Calculated properties

Formula  Symmetry  Theory  First moment of the normalized lithium partial phonon density of states [1/cm]  First moment of the normalized tantalum partial phonon density of states [1/cm]  First moment of the normalized oxygen partial phonon density of states [1/cm]
Li₈TaO₆ (lithium tantalum oxide)  P-1, #2  DFT-r2SCAN  444  161  401